{"compound": "Fm-3m LiF(100)/C2/m Gd3BiO3(20-1) junction, coincidence cell 2", "method": "r2SCAN+rVV10 with HSE06 band edges", "remark": "4f levels left out", "valence band discontinuity ΔEv (positive if higher in the film) [eV]": -8.61, "conduction band discontinuity ΔEc (positive if higher in the film) [eV]": 2.62}
{"compound": "Im-3m Li(100) on R-3m Pt3Te4(0001)", "method": "r2SCAN+rVV10", "work per unit area to separate the interface into two free surfaces [J/m²]": 1.53, "minimum distance across the interface d_min [Å]": 2.48, "Φ(film) − Φ(substrate) [eV]": -1.76}
{"compound": "GaAs(110) with a ZrN overlayer", "method": "r2SCAN with HSE06 band edges", "remark": "this method failed a lab check: a barrier's change between two contacts on one III–V crystal; this method failed a lab check: a barrier's change between two nitrides or other such compounds on Si or Ge", "n-type barrier height [eV]": 0.669, "p-type barrier height [eV]": 0.556, "experiment": "ZrN on GaAs: Schottky barrier for electrons = 0.92 eV (n-type, after 900 C 10 s anneal, I-V)"}
{"compound": "Cmcm CaSO4(001) on P63mc AlN(10-10)", "method": "r2SCAN+rVV10", "work per unit area to separate the interface into two free surfaces [J/m²]": 0.779, "minimum distance across the interface d_min [Å]": 1.89, "dipole-induced potential shift at the interface [eV]": -0.598}
{"compound": "Pa-3 RuSe2(100) on P42/mnm GeO2(110)", "method": "r2SCAN+rVV10 with HSE06 band edges", "valence band discontinuity ΔEv (positive if higher in the film) [eV]": 1.71, "conduction band discontinuity ΔEc (positive if higher in the film) [eV]": -0.810}
{"compound": "Fm-3m Mg2Ge(110)/C2/m SrBi2O4(100) interface, coincidence cell 2", "method": "r2SCAN+rVV10", "work per unit area to separate the interface into two free surfaces [J/m²]": 0.695, "minimum distance across the interface d_min [Å]": 1.91, "dipole-induced potential shift at the interface [eV]": 1.53}
{"compound": "vertical ZnPS3/MoS2 heterostructure of monolayers", "method": "r2SCAN+rVV10 with HSE06 band edges", "remark": "this method failed a lab check: barrier for holes", "valence band discontinuity ΔEv (positive if higher in the bottom layer) [eV]": 0.560}
{"compound": "I4/mcm Fe2B(001)/I4/m XeIF7(001) interface", "method": "r2SCAN+rVV10", "remark": "this method failed a lab check: work of separation", "work per unit area to separate the interface into two free surfaces [J/m²]": 3.71}